[PBEsol] zinc-blende BP [F-43m], -2.4% biaxial strain in the (001) plane: electron band mass = 0.31 m_0; vs observed: unstrained BP (zincblende, F-43m): electron mass 0.67 m_e (300 K)
[PBEsol] MgO [Fm-3m], at 4.5 GPa: electron band mass = 0.35 m_0
[mBJ] ZnSiN₂ [P3m1, #156], biaxially strained by +1% in the (0001) plane: electron band mass = 0.30 m_0
[optB88-vdW] rhombohedral KNbO₃ [R3m, #160]: electron band mass = 0.75 m_0